HSE06 gives Sb_S in MnS (space group R-3m) (1 in 14) (remark: doubtful: the moment doesn't fit the electron count, so bands are partly filled on this k-mesh) a computed largest energy gap near the Fermi level of 1.513 eV, a computed gap between the highest occupied and lowest unoccupied levels of 0.000 eV, a total magnetization of the cell of 0.500 μ_B and a largest atomic spin magnetic moment of 4.359 μ_B.
PBE predicts that Y2Sc2InN5 (space group I4/mmm) has an average volume per atom of 13.2 Å^3/atom.
TPSS predicts that the (010) surface of HfGeN2O (space group Cc) (9.3 Å film) has an E_vac − E_VBM of 4.43 eV.
r²SCAN gives zincblende MgSe a unit-cell parameter a of 5.939 Å.
PBE gives a PdNiSi2(010) slab (space group Pmc2_1) (11.7 Å film) a N(E) within ~0.2 eV of EF of 0.477 states/eV per atom.
In the lab, CuI (F-43m) shows an electron affinity of 3 eV. HSE06+D3(BJ) predicts that the (110) surface of gamma-CuI (space group F-43m) (4.2 Å film) has an E_vac − E_CBM of 2.19 eV.
PBEsol gives InSc3O6 (space group R3) a unit-cell parameter a of 5.364 Å and a lattice parameter c of 14.31 Å.
r²SCAN gives a nanosheet of MoSeTe (space group P6_3mc) (4 layers) (remark: doubtful) a WF of 3.38 eV.
PBE+D3(BJ) gives Cd_Te⁰ in CdZnSeTe (space group P3m1) (36-atom cell, from the pure elements) (remark: doubtful: it includes the strain energy of another functional's geometry) a defect formation enthalpy ΔHf of 3.50 eV.
r²SCAN predicts that LiZnSb (space group Pmmn) (under +0.5% of biaxial strain in the (100) plane) has a N(E) within ~0.4 eV of EF of 0.062 states/eV per atom.
PBE predicts that MgZn3Se4 (space group Pm-3m) has a bulk modulus B0 of 67 GPa.
PBEsol gives a SrAl2Si2(11-20) slab (space group P-3m1) (8.4 Å film) an E_vac − E_CBM of 3.30 eV.
r²SCAN gives O_N (site 2 of 3) in Ga2NAs (space group P3m1) (16.7% O) a N(E) within ~0.4 eV of EF of 0.115 states/eV per atom.
PBE+D3(BJ) predicts that a tetragonal SiS2(110) slab (10.0 Å film) has a computed bandgap energy of 2.41 eV.
r²SCAN predicts that a Ta2Nb2CN3(010) slab (space group C2/m) (4.5 Å film) (remark: doubtful: it includes the strain energy of another functional's geometry) has a surface energy σ of 2.88 J/m2.
revPBE predicts that Ta2W2Mo (space group R3m) has a N(E) within ~0.4 eV of EF of 0.504 states/eV per atom.